α-cristobalite SiO2(101) slab bearing 4.9 single silanols (≡Si-OH) per square nanometer of surface, band of the antisymmetric Sn-O stretch of OH bonded to Sn (one mode per cell) at the reacting site before the step Sn-O-H* + HfCl4 → Sn-O-HfCl3* + HCl (earlier: SnCl4 binds at O-H and loses Cl as HCl, then H2O replaces the grafted group's Cl with OH, releasing HCl (three times)), slab model with a cell area of 1.6 nm²
functional: rev-vdW-DF2
remark: such values missed their lab check in r2SCAN+rVV10
harmonic vibrational wavenumber ν̃: 568 cm-1

Si(001)-2×1 with adsorbed H on all spectator sites, band of the umbrella of SiH3 bonded to Si (one mode per cell) at the reacting site after the step SiH3Cl(g) → SiH3* + Cl* (at the two atoms of one dimer (bare Si and bare Si)), slab model with a cell area of 2.4 nm²
functional: rev-vdW-DF2
remark: the product may have lower forms
harmonic vibrational wavenumber ν̃: 828 cm-1